Simulation summary

Ge4As3P [I4mm] / r2SCAN / cell volume per atom 19.7 Å3/atom